1. TiGeO4 (Cmmm, No. 65), (100) face, 9.6 Å slab: B3LYP electron affinity χ 5.80 eV